- Bi1 Fe4 Sb12 (No. 204): r²SCAN average Bader charge of Fe 0.12 e, average Bader charge of Bi 0.29 e, average Bader charge of Sb -0.06 e
- Ba1 N1 Pt1 (No. 131): r²SCAN (remark: metallic, and in good metals electrons carry most of the heat) Pugh's ratio B/G 2.33, longitudinal sound velocity 4.17 km/s, transverse acoustic velocity 2.18 km/s, mean sound velocity vm 2.44 km/s, Debye temp. 263 K, κph,min 0.62 W/m·K
- CoC2O4·2H2O (C2/c): r²SCAN+U+rVV10 bulk modulus B 35 GPa
- C2H4N4O3S (P21/c): r²SCAN+rVV10 formation enthalpy -0.2 eV per atom